{"formula": "gaseous W2Cl10 in the saturated vapor over solid W2Cl10", "case": "molecular crystal, space group P-1, 1 formula unit per primitive cell, hypothetical packing copied from the Mo analogue", "xc": "r²SCAN-D4//rev-vdW-DF2", "remark": "the same calculation in rev-vdW-DF2 missed its lab check on differences between like compounds; melting and decomposition are ignored; the crystal's vibrations may need more k-points; the crystal's electronic state is unsure", "mole fraction at the temperature giving a vapor pressure of 1 Torr": 0.0033}